Computed values

the (010) CdSb-type zinc monoantimonide surface (3.8 Å thick film) was studied in PBE, where its theoretical smallest valence-to-conduction band gap at the same k-point equals 1.342 eV.
Within PBE, the (11-20) RhCo surface in P-6m2, #187 (8.0 Å thick film) is found to have a near-Fermi-level density of states (DOS, window half-width ≈ 0.2 eV) of 1.347 states/eV per atom, a degree of spin polarisation around EF of -35.17 % and a largest local magnetic moment (spin contribution) of 2.138 μ_B.
ZrHfSi2 in P21/m was studied in LDA, where its near-Fermi-level density of states (DOS, window half-width ≈ 0.4 eV) equals 0.292 states/eV per atom.
Within WC, the (100) SnSi3 surface in Pmn21, #31 (hydrogen-terminated film, 6.0 Å thick) is found to have an E_vac − E_VBM of 4.77 eV.
Within PBE, a sheet of ZrSSe is found to have an E_vac − E_CBM of 5.12 eV.
Within r²SCAN, the (100) ZrTiN surface in Pmn21, #31 (6.4 Å thick film) is found to have a near-Fermi-level density of states (DOS, window half-width ≈ 0.2 eV) of 0.929 states/eV per atom.
Ge4S2SeTe in Cm, #8 was studied in PBE, where its theoretical bandgap energy equals 0.25 eV.
Within rVV10, ThS3 in P21/m, #11 is found to have a volume per atom of 26.0 Å³/atom.
Within PBEsol, Cd3HgZnTe5 in Cm, #8 is found to have a reciprocal of the direction-averaged inverse hole effective mass of 0.092 m0.
A neutral Ge vacancy (site 4 of 5) in SnSi4Ge5 in Cm (30-atom cell, from the pure elements) was studied in PBE (remark: doubtful: it includes the strain energy of another functional's geometry), where its defect formation enthalpy ΔHf equals 2.19 eV.
An As dopant on a Si site (As_Si) (next to 1 Mo, 5 Si and 4 W) in W3MoSi8 in Cmmm, #65 (sublattice concentration 1/24) was studied in PW91, where its near-Fermi-level density of states (DOS, window half-width ≈ 0.4 eV) equals 0.161 states/eV per atom.
TaNbO5 in Pmn21, #31 was studied in PBEsol, where its volume per atom equals 13.8 Å³/atom.
face-centered cubic platinum was studied in PBE+rVV10L, where its near-Fermi-level density of states (DOS, window half-width ≈ 0.2 eV) equals 1.886 states/eV per atom and its average Fermi velocity equals 4.054 10⁵ m/s.
A sheet of lead bromide (PbBr2) in P63mc, #186 (2L) was studied in rVV10, where its cleavage energy Ecl equals 0.24 J m-2.
Within LDA, a sheet of LiBiCl4 in C2/m, #12 (1L) is found to have an E_vac − E_VBM of 7.46 eV.
Within PBE, the (001) CuZnS4 surface in P21/c, #14 (11.9 Å thick film) is found to have a WF of 5.17 eV.